Calculated properties

monoclinic HfO2(001) on amorphous SiO2, Hf atom (bonded to 6 O at 2.01 to 2.23 Å; 2.2 Å from the defect's centre; 4.0 Å into the monoclinic HfO2 from the interface) at an O vacancy (charge 0; 2.5 Å into the monoclinic HfO2 from the interface) in a stack
functional: HSE06 ΔSCF
remark: atoms' shifts narrowly missed their lab check; one small model of the interface; the frozen core made Hf's shifts 21% too large in test molecules
Hf 4f BE shift vs. the mean BE inside defect-free m-HfO2: -0.66 eV

HfO2 on InGaZnO4 (both amorphous), Hf atom (bonded to 6 O at 2.03 to 2.19 Å; 3.4 Å from the defect's centre; 0.1 Å into the amorphous InGaZnO4 from the interface) at an O vacancy with added H (charge +3; 2.7 Å into the amorphous HfO2 from the interface) in a stack
functional: HSE06 ΔSCF
remark: atoms' shifts narrowly missed their lab check; one small model of the interface; includes a wider rearrangement of the stack; atoms move off their sites; the passivant doesn't stay bonded at the defect; the frozen core made Hf's shifts 21% too large in test molecules
Hf 4f BE shift vs. the same atom without the defect: 0.41 eV

w-AlN, Be-Hf pair (Be_Al–Hf_Al), charge 0, atom: Hf with 5 N at 2.00 to 2.77 Å, part of the defect
functional: HSE06 ΔSCF on r2SCAN geometries
remark: such values missed their lab check, which had only other elements; the frozen core may make Hf's shifts 10 to 20% too large
Hf 4f XPS chemical shift vs. Hf on the Al site (q = +1): -0.63 eV

HfO2/SiO2/(110) Si heterostructure, Hf atom (bonded to 7 O at 2.04 to 2.67 Å; 3.4 Å from the defect's centre; 2.3 Å into the amorphous HfO2 from the SiO2/HfO2 interface nearest the channel's upper face) at an O vacancy (charge +2; 3.5 Å into the amorphous HfO2 from the SiO2/HfO2 interface nearest the channel's upper face) in a stack
functional: PBEsol ΔSCF on HSE06 geometries
remark: atoms' shifts narrowly missed their lab check; one small model of the interface; includes a wider rearrangement of the stack; atoms move off their sites; the defect has rebonded away from its first site; a final state kept from drawing electrons into an empty level; the frozen core made Hf's shifts 21% too large in test molecules
Hf 4f XPS peak shift toward higher binding energy from the average position inside the amorphous HfO2 before the defect is introduced: 1.08 eV
initial-state contribution to the Hf 4f core-level shift relative to the mean line position inside defect-free amorphous HfO2: 1.19 eV
final-state shift ΔE_FS(Hf 4f) vs. the mean line inside a-HfO2 without the defect: -0.11 eV

a-HfO2-coated WSe2 monolayer, Hf atom (bonded to 6 O at 1.97 to 2.25 Å and 1 F at 2.13 Å; bonded to the added F; 2.3 Å into the amorphous HfO2 from the interface) at an O dangling bond (backed by two Hf) with F in place of the O (charge 0; 1.4 Å into the amorphous HfO2 from the interface) in a stack
functional: r2SCAN ΔSCF on HSE06+D3(BJ) geometries
remark: atoms' shifts narrowly missed their lab check; one small model of the interface; the frozen core made Hf's shifts 21% too large in test molecules
Hf 4f XPS peak shift toward higher binding energy from the average position inside the amorphous HfO2 before the defect is introduced: 0.21 eV

(100)-oriented orthorhombic Hf0.5Zr0.5O2 on amorphous SiO2, Hf atom (bonded to 6 O at 1.99 to 2.59 Å and 1 H at 2.03 Å; bonded to the added H; 0.8 Å into the orthorhombic Hf0.5Zr0.5O2 from the interface) at an O vacancy with added 2 H (charge +2; at the interface) in a stack
functional: PBEsol ΔSCF on HSE06 geometries
remark: atoms' shifts narrowly missed their lab check; one small model of the interface; the alloy is an ordered stand-in; the frozen core made Hf's shifts 21% too large in test molecules
Hf 4f BE shift vs. the same atom without the defect: 0.31 eV
Hf 4f ΔBE, initial-state part (with defect minus without, same atom): 0.40 eV
final-state term of ΔE_B(Hf 4f) relative to the same atom in the defect-free model: -0.09 eV

a-HfO2-coated MoS2 monolayer, Hf atom (bonded to 5 O at 2.03 to 2.27 Å and 1 S at 2.48 Å; 2.0 Å from the defect's centre; 2.2 Å into the amorphous HfO2 from the interface) at an O vacancy (charge 0; 1.1 Å into the amorphous HfO2 from the interface) in a stack
functional: r2SCAN ΔSCF on HSE06+D3(BJ) geometries
remark: atoms' shifts narrowly missed their lab check; one small model of the interface; includes a wider rearrangement of the stack; atoms move off their sites; the frozen core made Hf's shifts 21% too large in test molecules
Hf 4f XPS peak shift toward higher binding energy from the average position inside the amorphous HfO2 before the defect is introduced: -0.14 eV

HfO2/Ge(001) interface, Hf atom (bonded to 7 O at 1.97 to 2.82 Å and 1 Cl at 3.03 Å; bonded to the added Cl; 2.0 Å into the amorphous HfO2 from the interface) at a Ge dangling bond (backed by three Ge) with added Cl (charge 0; 0.2 Å into the amorphous HfO2 from the interface) in a stack
functional: r2SCAN ΔSCF on HSE06 geometries
remark: atoms' shifts narrowly missed their lab check; one small model of the interface; includes a wider rearrangement of the stack; the frozen core made Hf's shifts 21% too large in test molecules
Hf 4f XPS peak shift toward higher binding energy from the average position inside the amorphous HfO2 before the defect is introduced: 0.56 eV

monoclinic HfO2(010) between platinum(111) electrodes, Hf atom (bonded to 7 O at 2.03 to 2.57 Å; bonded to the added O; 2.9 Å into the monoclinic HfO2(010) from the electrode's outer plane) at interstitial O (1.9 Å into the monoclinic HfO2(010) from the electrode's outer plane) in a stack
functional: LAK ΔSCF on r2SCAN geometries
remark: atoms' shifts narrowly missed their lab check; one small model of the interface; the shift's zero is unsure by a few tenths of an eV; the frozen core made Hf's shifts 21% too large in test molecules
ΔE_B(Hf 4f) with respect to the mean E_B 3 to 5.5 Å from the metal in monoclinic HfO2(010) without the defect: -0.51 eV

alpha-Al2O3 in #167, Hf-La pair (Hf_Al–La_Al), charge +1, atom: Hf with 6 O at 2.01 to 2.07 Å, part of the defect
functional: HSE06 ΔSCF on r2SCAN geometries
remark: such values missed their lab check, which had only other elements; the frozen core may make Hf's shifts 10 to 20% too large
Hf 4f XPS chemical shift vs. Hf on the Al site (q = +1): -0.33 eV

Hf0.5Zr0.5O2/SiO2 on Si(001), Hf atom (bonded to 6 O at 1.97 to 2.41 Å; 4.3 Å from the defect's centre; 0.7 Å into the amorphous SiO2 from the SiO2/Hf0.5Zr0.5O2 interface nearest the channel's lower face) at interstitial H (charge +1; 2.8 Å into the amorphous SiO2 from the SiO2/Hf0.5Zr0.5O2 interface nearest the channel's lower face) in a stack
functional: PBEsol ΔSCF on HSE06 geometries
remark: atoms' shifts narrowly missed their lab check; one small model of the interface; a final state kept from drawing electrons into an empty level; the frozen core made Hf's shifts 21% too large in test molecules; includes this model's interface dipole
Hf 4f XPS peak shift toward higher binding energy from the average position inside the amorphous Hf0.5Zr0.5O2 before the defect is introduced: 0.87 eV
initial-state contribution to the Hf 4f core-level shift relative to the mean line position inside defect-free amorphous Hf0.5Zr0.5O2: 0.63 eV
final-state shift ΔE_FS(Hf 4f) vs. the mean line inside a-Hf0.5Zr0.5O2 without the defect: 0.24 eV

TaN(001)/m-HfO2(001)/TaN(001) stack, Hf atom (bonded to 4 O at 2.01 to 2.10 Å, 1 H at 2.29 Å and 1 N at 2.43 Å; bonded to the added H; 2.5 Å into the monoclinic HfO2(001) from the electrode's outer plane) at interstitial H (1.8 Å into the monoclinic HfO2(001) from the electrode's outer plane) in a stack
functional: PBEsol ΔSCF on r2SCAN geometries
remark: atoms' shifts narrowly missed their lab check; one small model of the interface; the stack has a lower, rebuilt form; without the defect, a final state screened by an electron from the metal, up to 1 eV under the poorly screened one; a final state screened by an electron from the metal, up to 1 eV under the poorly screened one; the frozen core made Hf's shifts 21% too large in test molecules
Hf 4f BE shift vs. the same atom without the defect: 0.45 eV
Hf 4f ΔBE, initial-state part (with defect minus without, same atom): 0.33 eV
final-state term of ΔE_B(Hf 4f) relative to the same atom in the defect-free model: 0.12 eV